DFT results

According to EAM (force field), TaW2Mo (C2/m) (C2/m order with 67% unlike pairs) has a bulk modulus B0 of 265 GPa.

According to PBE+D3(BJ), HfSSe (P-3m1) has a stiffness matrix element C33 of 45.18 GPa and a stiffness matrix element C44 of 13.01 GPa.